First-principles data

compound & space group & case & functional & result \\
\hline
ordered Hf0.25Ti0.75Zn & I4/mmm & - & DFT (LDA) & density of states within about 0.4 eV of the Fermi energy 0.954 states/eV per atom \\
Ti3Ta3Al2C4 & P-3m1 & - & DFT-PBEsol & density of states within about 0.4 eV of the Fermi energy 0.303 states/eV per atom; Hill shear modulus 148.9 GPa; Young's modulus (Voigt–Reuss–Hill average) 357.2 GPa; elastic constant C11 412.4 GPa; elastic constant C12 98.64 GPa; elastic constant C13 105.2 GPa \\
TaV3Nb2Ru2 & Fmmm & - & DFT (r2SCAN) & density of states within about 0.4 eV of the Fermi energy 0.623 states/eV per atom; Γ-point frequency of the computational cell's topmost phonon branch 295.6 cm^-1; ΔH_mix relative to Ta2NbRu (P4/mmm) and V2NbRu (P4/mmm) 33.65 meV/atom \\
ZrTiTa4Mo6 & C2/m & at 5 GPa & DFT (LDA) & density of states within about 0.4 eV of the Fermi energy 0.980 states/eV per atom \\
La2GaGe3 & C2 & - & hybrid DFT (HSE06) & density of states within about 0.4 eV of the Fermi energy 0.339 states/eV per atom \\
Ti2VRh9 & P-3m1 & - & revTPSS & density of states within about 0.4 eV of the Fermi energy 0.779 states/eV per atom \\
GeSi & I4/mmm & - & DFT-PBEsol & density of states within about 0.4 eV of the Fermi energy 0.460 states/eV per atom; direction-averaged ωp 11.57 eV; Drude ħω_p (ab-plane component) 11.56 eV; unscreened plasma frequency along c 11.58 eV; directionally averaged resistivity–mean free path product 5.382 10⁻¹⁶ Ω m²; in-plane ρλ product 5.368 10⁻¹⁶ Ω m² \\
TiIr & Cmmm & - & DFT (r2SCAN) & density of states within about 0.4 eV of the Fermi energy 0.660 states/eV per atom \\